Crystal; Symmetry; Case; Method; Remark; Closest O···O contact [angstrom]; d_min(O–Si) [angstrom]; d_min(O–Mo) [angstrom]; Closest Si···Si contact [angstrom]; d_min(Si–Mo) [angstrom]; Closest Mo···Mo contact [angstrom]
Mo3Si; Pm-3n; randomly located oxygen interstitial defects (O_i), 12.0 for every 100 atomic sites of the perfect crystal; DFT (PBEsol); the interstitials may not be on their most stable site; 2.32; 1.68; 1.99; 3.67; 2.46; 2.27